First-principles data

* In2AlAsSb2 in No. 6, neutral indium vacancy (site 1 of 4), 24-atom host supercell, chemical potentials taken from the elemental phases: optB88-vdW (remark: doubtful: it includes the strain energy of another functional's geometry) energy of formation 1.12 eV
* Zn3S2Se in No. 6, neutral zinc vacancy (site 6 of 6), 24-atom host supercell, chemical potentials taken from the elemental phases: HSE (remark: doubtful: it includes the strain energy of another functional's geometry) energy of formation 5.05 eV
* FrTl2F7 in No. 65, neutral thallium vacancy, 30-atom host supercell, chemical potentials taken from the elemental phases: r²SCAN energy of formation 10.37 eV
* SrAu2In in No. 194, neutral hydrogen at an interstitial site, 32-atom host supercell, chemical potentials taken from the elemental phases: GGA-PBEsol energy of formation -0.09 eV
* CsIn5S8 in No. 12, neutral indium vacancy (site 2 of 3), 28-atom host supercell, chemical potentials taken from the elemental phases: MACE-MPA-0 (machine-learned potential) energy of formation 3.37 eV
* ordered Hf0.25Zr0.25Ti0.5N in No. 166, neutral hydrogen at an interstitial site, 32-atom host supercell, chemical potentials taken from the elemental phases: HSE (remark: doubtful: it includes the strain energy of another functional's geometry) energy of formation 1.79 eV
* Zr4TaN4 in No. 87, neutral tantalum vacancy, 36-atom host supercell, chemical potentials taken from the elemental phases: GGA-PBEsol energy of formation 2.76 eV
* Ni9InSn2 in No. 123, neutral tin vacancy, 48-atom host supercell, chemical potentials taken from the elemental phases: r²SCAN energy of formation 3.02 eV
* Hf2WCr3 in R-3m, neutral Cr vacancy, 24-atom cell, from the pure elements: r2SCAN+rVV10 energy of formation 3.70 eV
* RbTlS5 in No. 8, neutral sulfur vacancy (site 1 of 3), 28-atom host supercell, chemical potentials taken from the elemental phases: r2SCAN+D3(BJ)-ATM energy of formation 0.46 eV
* IrRh2Al3 in P4/mmm, neutral Ir vacancy, 24-atom cell, from the pure elements: optB88-vdW (remark: doubtful: it includes the strain energy of another functional's geometry) energy of formation 1.61 eV
* RhPdIn2 in No. 123, neutral palladium on the rhodium site, 32-atom host supercell, chemical potentials taken from the elemental phases: r2SCAN+SOC (remark: doubtful: it includes the strain energy of another functional's geometry) energy of formation -0.02 eV